DFT results

Compound, Symmetry, System, Functional, ΔE_H2O* (BEEF-vdW) [eV], ΔE_NH3* (BEEF-vdW) [eV], H2O adsorption energy minus NH3 adsorption energy using the BEEF-vdW functional [eV]
Rh2AgSn, Fm-3m, "(110) surface, slab: large", "BEEF-vdW, on RPBE's structures", -0.23, -0.62, 0.39